At the HSE06 level, Se hopping along Ge(for Si⁰)-Si³⁺-O at a Si(001)/SiO2 interface, model A (entry 25: Si-Si 2.34 Å, Si-O-Si 140°) at -1.5% strain shows an energy change ΔE of the diffusion jump of 1.04 eV.

According to HSE06, the interfacial S diffusion step in Si(001)/SiO₂ (model B, entry 55, path Si⁰→Si²⁺→O, r(Si-Si) = 2.36 Å, θ(Si-O-Si) = 153°, strain = -1.5%) has an energy change ΔE of the diffusion jump of 2.19 eV and an E_m of 3.25 eV.

According to HSE06 (VASP, on relaxed structures, arrangements: 3), As moving by the Si¹⁺-Si²⁺-O route (entry no. 38, 2.36 Å Si-Si bond, 139° Si-O-Si bridge) in model C of the SiO₂-on-Si(110) interface with -1.2% applied strain has an energy change ΔE of the diffusion jump of 0.580 eV.

According to PET-MAD (a learned potential), the O-Si⁴⁺-O pathway for silicon migration around site 21 in glassy SiO₂ (model A, θ(Si-O-Si) = 125° and 130°) has an energy change ΔE of the diffusion jump of 0.160 eV.